Simulation summary

SOGGA11 run on GeSi11 in P31m finished: ΔHf = 0.01 eV/atom
BEEF-vdW run on carbon disulfide in Cmce finished: average volume per atom = 31.6 Å^3/atom